Computed values

## NiPdZn10 (Imm2)
SevenNet-l3i5 (machine-learned potential) results
bulk modulus K: 100 GPa

## tetragonal ordered Hf0.4Zr0.6N (I4/mmm)
GGA-PBEsol results
bulk modulus K: 276 GPa

## tetragonal Y4RuNi3 (P4/mmm)
GGA-PBEsol results
bulk modulus K: 100 GPa

## orthorhombic Ti2TaGe6 (C222)
PET-OMAD-S (machine-learned potential) results
bulk modulus K: 131 GPa

## PtAuAg2 (C2/m)
EAM (force field) results
bulk modulus K: 154 GPa

## tetragonal Rh2NiInC (P4/mmm)
PET-OMat-S (machine-learned potential) results
bulk modulus K: 199 GPa

## Ag3Cu7 (R-3m)
GGA-PBEsol results
bulk modulus K: 146 GPa

## trigonal La2Ag2SiSn (P3m1)
GGA-PBEsol results
bulk modulus K: 75 GPa

## orthorhombic ZnHg3S2TeSe (Imm2)
Stillinger-Weber (force field) results
bulk modulus K: 62 GPa

## VRuCoNi (Pmmm)
MACE-MPA-0 (machine-learned potential) results
bulk modulus K: 248 GPa

## hexagonal Ba5Ga2Al3Sn (P-6m2)
PET-MAD-S 1.6 (machine-learned potential) results
bulk modulus K: 34 GPa

## orthorhombic Y2CrFe3Co2C2 (Fmmm)
PET-OMat-S (machine-learned potential) results
bulk modulus K: 150 GPa

## monoclinic Rb2K2AuBr2Cl (P2/m)
DFT-LDA results
bulk modulus K: 22 GPa

## orthorhombic CuSbSe (Pmn2_1)
PET-MAD-S 1.6 (machine-learned potential) results
bulk modulus K: 68 GPa

## trigonal La2SnI2 (P-3m1)
PET-OMat-S+D3(BJ) (machine-learned potential) results
bulk modulus K: 21 GPa

## rhombohedral HgGaSbTe (R3m)
PET-OMAD-S (machine-learned potential) results
bulk modulus K: 43 GPa

## rhombohedral Ta7Cr6 (R-3m)
MACE-MPA-0 (machine-learned potential) results
bulk modulus K: 216 GPa

## BaSrCaPbSe4 (P2/m)
GGA-PBEsol results
bulk modulus K: 47 GPa

## hexagonal FeCo9 (P-6m2)
MEAM (force field) results
bulk modulus K: 198 GPa

## cubic ordered Ta0.25Nb0.75Ru3 (Im-3m)
GGA-PBEsol results
bulk modulus K: 298 GPa

## orthorhombic RuBi2 (Pnnm)
GGA-PBEsol results
bulk modulus K: 106 GPa

## monoclinic Li2Y2I5Br3 (Cm)
PET-MAD-S 1.6+D3(BJ) (machine-learned potential) results
bulk modulus K: 14 GPa

## monoclinic GaAlS2Se (Cm)
GGA-PBEsol results
bulk modulus K: 32 GPa

## tetragonal MgCoSn (P4/nmm)
GGA-PBEsol results
bulk modulus K: 74 GPa

## tetragonal VFePtPd (I-4m2)
GGA-PBEsol results
remark: doubtful
bulk modulus K: 217 GPa

## cubic Ge3N4 (I-43d)
GGA-PBEsol results
bulk modulus K: 190 GPa
experimental value: Ge3N4 (γ, spinel, Fd-3m): bulk modulus 295 GPa (equation of state)

## tetragonal Hf5SnSb2 (I4/mcm)
SevenNet-l3i5 (machine-learned potential) results
bulk modulus K: 121 GPa

## monoclinic Ni2Fe2CoPd2 (Pm)
EAM (force field) results
bulk modulus K: 157 GPa

## monoclinic ordered Mg0.5Cd0.5Te (Cm)
MACE-MPA-0+D3(BJ) (machine-learned potential) results
bulk modulus K: 39 GPa

## tetragonal W8Ru (I4/mmm)
PET-MAD-S 1.6 (machine-learned potential) results
bulk modulus K: 248 GPa

## Au5Ag6In3 (P3m1)
GGA-PBEsol results
bulk modulus K: 113 GPa

## tetragonal Hf4NbC5 (I4/m)
GGA-PBEsol results
bulk modulus K: 264 GPa